Intact adsorbed 1,3-dimethylimidazol-2-ylidene on pristine W(110) (surface coverage 0.88 nm⁻²) was studied in r2SCAN on r2SCAN+rVV10 geometries, where its work function with the adsorbate present equals 3.62 eV.
a perovskite cell of 4 SrTiO₃ units with 3 of its strontium atoms replaced by barium (lowest arrangement found, (111) film at +2% biaxial strain, space group Pm, pseudocubic axes a ≤ b ≤ c, single domain at 0 K and fixed strain) was studied in r2SCAN+rVV10 with PBEsol's Born charges and ε∞ (remark: this method missed its lab check; for one orientation of the dopants; the cell is polar, so this may be a frozen ferroelectric's response; omits the quantum motion that keeps real SrTiO3 non-polar), where its minimum principal static relative permittivity equals 25.4, its second-largest eigenvalue of the total (electronic + ionic) dielectric tensor equals 45.4 and its largest principal zero-frequency dielectric constant equals 56.4.
Within r2SCAN + Boltzmann transport with a constant mean free path, B19 MoIr [Pmma, orthorhombic] (r²SCAN meta-GGA geometry, axes labelled c, a, b from longest to shortest) (remark: this method missed its lab check) is found to have an apparent carrier density 1/(e·abs(⟨R_H⟩)) at 295 K of 4.48 ×10²² cm⁻³ and a carrier Hall mobility normalised to a mean free path of 1 nm at 295 K of 2.04 cm²/(V s).
Within r2SCAN+rVV10, one Sn atom on free-standing monolayer 1T-SnS2 with one S vacancy in the upper face (where it lands from above) (remark: this method missed its lab check) is found to have a height above the mid-plane of the sheet of 2.57 angstrom.
Within ωB97M-V/C-PCM//B3LYP-D4, the breaking of the Si-O bond in a cluster model of SiO₂, Si(OSiH₃)₂F-OSiH₃, on reaction with H₂PO₄⁻ in the aqueous phase (extra explicit waters: 3, etchant: 1 M, mechanism: associative) (remark: this method missed its lab check) is found to have a free energy of activation ΔG_act (25 °C, max. rise from reactants or any prior minimum) of 42.4 kJ/mol and a log10 of the per-bond transition state theory rate in s⁻¹ at 25 °C in 1 M etchant of 5.4.
Within ωB97M-V on a saddle from the learned potential OrbMol-v2, the gas-phase oxidative addition Rh(MeCp) + H2 → RhH2(MeCp) (remark: not checked against measurements; DFT didn't confirm this saddle) is found to have a transition-state electronic energy relative to the separated reactants (triplet path, step 1 of 2) of -3.2 kJ/mol and a transition-state electronic energy relative to the separated reactants (triplet path, step 2 of 2) of -46.0 kJ/mol.
Within r2SCAN ΔSCF on r2SCAN+rVV10 geometries, a C atom (in C14H17Ru; bonded to 3 C and Ru; C-C 1.43 to 1.50 Å, C-Ru 2.17 Å) of the adsorbed product of the step Ru(EtCp)2 → C14H17Ru* + H* (Ru(EtCp)2 dissociates at a C-H bond of an ethyl's CH3) on pristine Ru(0001) (surface coverage 0.99 nm⁻²) (remark: not checked against measurements; the product may have lower forms; the hole is probably overscreened in this small cell; a charge-transfer final state, so the main line may lie higher) is found to have a core-level C 1s binding-energy shift (relative to C bonded to 3 C and Ru in gaseous Ru(EtCp)2, after adding the adsorbate-free surface's work function) of 0.59 eV and a final-state (screening) part of the C 1s shift (relative to C bonded to 3 C and Ru in gaseous Ru(EtCp)2, after adding the adsorbate-free surface's work function) of -1.62 eV.
Ti substituting for Si at the Σ11 (113)[1-10] symmetric tilt grain boundary in fluorite CoSi2 (one solute atom per 0.94 nm²) was studied in DFT-r2SCAN (remark: not checked against measurements), where its solute binding energy at the most stable site relative to a substitutional site in bulk CoSi₂, negative if bound equals -0.61 eV.
the reactant complex of the gas-phase reaction HfCp2Cl2 + Si(OH)3(Si(OH)3) → Hf(Si(OH)3)Cp2Cl + SiCl(OH)3 (singlet; second reactant: a molecular model of an oxygen vacancy, which is an Si-Si bond; surface modeled: silica) was studied in PBE0-D3(BJ)//ωB97X-D3(BJ) (remark: not checked against measurements), where its 298 K enthalpy referenced to the isolated reactants equals -40.2 kJ/mol.
an adlayer of RhCp on Rh(111) (1.57 nm² cell) was studied in rev-vdW-DF2 (remark: lies above a mixture of thinner and denser layers in rev-vdW-DF2), where its electron work function at a surface coverage of 1.3 nm⁻² equals 4.25 eV, its mean net charge per adsorbate from Bader analysis, coverage 1.3 per nm² equals 0.20 e, its electron work function at a surface coverage of 5.1 nm⁻² equals 3.92 eV and its mean net charge per adsorbate from Bader analysis, coverage 5.1 per nm² equals 0.03 e.
Within LAK on r2SCAN geometries, an O atom (bonded to 1 In and 3 Zn; 3.68 Å from the defect) at an O vacancy (charge +2; the missing O was bonded to 1 In, 1 Ga and 2 Zn; nearest metals Zn at 1.8 Å, In at 2.3 Å, Zn at 2.5 Å, Zn at 3.0 Å and Ga at 3.1 Å) in amorphous indium gallium zinc oxide with an atomic ratio of In:Ga:Zn = 1:1:2 (remark: such values missed their lab check; a learned potential made the glass; includes a lasting rearrangement of the glass) is found to have a nuclear quadrupole coupling constant C_Q of ¹⁷O of 2.13 MHz.
the gas-phase ligand exchange InCp + Al(CH3)3 → In(CH3) + Al(CH3)2Cp was studied in ωB97X-D3(BJ), where its activation entropy at 298 K and 1 bar relative to the separated reactants on the singlet surface equals -159.7 J/(mol K) and its ZPE contribution to ΔH‡ relative to the separated reactants on the singlet surface equals 3.8 kJ/mol.